amorphous Al2O3 with 7.2 OH per nm², MoCl5 adsorbed on a full inhibitor layer of dichlorodimethylsilane (bound by SiMe2Cl2 + H* → SiC2H6Cl* + HCl; 3.6 per nm²), less one molecule per cell,, 1.11 nm² cell | transition-state theory on rev-vdW-DF2//r2SCAN+rVV10 (remark: not checked against measurements; one patch of a glass that a learned potential made; the slab has a lower form; with estimated vibrations) | log10 of the rate constant of molecular desorption in s⁻¹ (250 °C) 12.6
amorphous SiO2 surface with an OH density of 4.1 nm⁻², WF6 adsorbed on a full inhibitor layer of bis(dimethylamino)dimethylsilane (bound by SiMe2(NMe2)2 + H* → SiC4H12N* + C2H7N; 2.1 per nm²), less one molecule per cell,, 1.45 nm² cell | transition-state theory on optB88-vdW//r2SCAN+rVV10 (remark: not checked against measurements; one patch of a glass that a learned potential made; the reference layer relaxed to a lower form; the slab has a lower form; with estimated vibrations) | log10 of the rate constant of molecular desorption in s⁻¹ (250 °C) 11.2 | log10 of the rate constant of molecular desorption in s⁻¹ (400 °C) 12.2 | log10 of the rate constant of molecular desorption in s⁻¹ (550 °C) 12.8
clean TiN(100), tetrakis(dimethylamido)hafnium adsorbed on a full inhibitor layer of butanal (bound by butanal → C4H7O* + ½ H2; 5.6 per nm²), 1.78 nm² cell | transition-state theory on optB88-vdW//r2SCAN+rVV10 (remark: not checked against measurements; with estimated vibrations) | log10 of the rate constant of molecular desorption in s⁻¹ (150 °C) 9.0 | log10 of the rate constant of molecular desorption in s⁻¹ (250 °C) 11.0 | log10 of the rate constant of molecular desorption in s⁻¹ (350 °C) 12.3
pristine Cu(111), MoO2Cl2 adsorbed on a full inhibitor layer of acetic acid (bound by AcOH → C2H3O2* + ½ H2; 6.7 per nm²), less one molecule per cell,, 1.48 nm² cell | transition-state theory on rev-vdW-DF2//r2SCAN+rVV10 (remark: not checked against measurements; it binds more strongly between the inhibitors; rates may be too high at low temperature; with estimated vibrations) | log10 of the rate constant of molecular desorption in s⁻¹ (250 °C) 12.9
amorphous Ta2O5 surface with an OH density of 4.7 nm⁻², tricarbonyl(trimethylenemethane)ruthenium adsorbed on a full inhibitor layer of (dimethylamino)trimethylsilane (bound by SiMe3(NMe2) + H* → SiC3H9* + C2H7N; 3.9 per nm²), less one molecule per cell,, 1.27 nm² cell | transition-state theory on ωB97M-V//r2SCAN+rVV10 (remark: not checked against measurements; one patch of a glass that a learned potential made; the slab has a lower form; with estimated vibrations) | log10 of the rate constant of molecular desorption in s⁻¹ (150 °C) 12.7
pristine Ru(0001), HfCl4 adsorbed on a full inhibitor layer of trimethylamine (bound by NMe3 → C3H8N* + ½ H2; 3.2 per nm²), 1.57 nm² cell | transition-state theory on optB88-vdW//r2SCAN+rVV10 (remark: not checked against measurements; it binds more strongly between the inhibitors; rates may be too high at low temperature; with estimated vibrations) | log10 of the rate constant of molecular desorption in s⁻¹ (150 °C) 10.6 | log10 of the rate constant of molecular desorption in s⁻¹ (250 °C) 11.7 | log10 of the rate constant of molecular desorption in s⁻¹ (350 °C) 12.5
amorphous Si3N4 with 4.3 NH2 and 4.3 NH per nm², carrying the product of Ru(tmm)(CO)3 → Ru(tmm)(CO)2* + CO, H2 adsorbed, 1.16 nm² cell | transition-state theory on optB88-vdW//r2SCAN+rVV10 (remark: not checked against measurements; one patch of a glass that a learned potential made; the slab has a lower form) | log10 of the rate constant of molecular desorption in s⁻¹ (150 °C) 12.7 | log10 of the rate constant of molecular desorption in s⁻¹ (250 °C) 12.8 | log10 of the rate constant of molecular desorption in s⁻¹ (350 °C) 12.8 | log10 of the rate constant of molecular desorption in s⁻¹ (450 °C) 12.9
pristine W(110), HfI4 adsorbed on a full inhibitor layer of pyridine (bound by pyridine → C5H4N* + ½ H2; 4.7 per nm²), 1.48 nm² cell | transition-state theory on optB88-vdW//r2SCAN+rVV10 (remark: not checked against measurements; with estimated vibrations) | log10 of the rate constant of molecular desorption in s⁻¹ (150 °C) 11.8 | log10 of the rate constant of molecular desorption in s⁻¹ (250 °C) 12.9